DD-RSH-CAM predicts that interstitial C in HfZrO4 (space group P-1) (an ordered alloy) has a r_min(C–O), charge state q = +4 of 1.26 Å, a r_min(C–O), charge state q = +2 of 1.29 Å and a r_min(C–O), charge state q = 0 of 1.42 Å. HSE06 hybrid DFT predicts that C on O's site in monoclinic HfO2 (space group P21/c) (on the 4e site with 3 Hf + 1 O neighbours at a mean 2.19 Å) (remark: this charge state isn't settled) has a r_min(C–O), charge state q = +4 of 1.31 Å, a Δr(C) from the lattice site, q = +4 of 1.17 Å, a r_min(C–O), charge state q = +3 of 1.39 Å, a Δr(C) from the lattice site, q = +3 of 1.03 Å, a r_min(C–O), charge state q = +1 of 1.40 Å and a Δr(C) from the lattice site, q = +1 of 0.91 Å.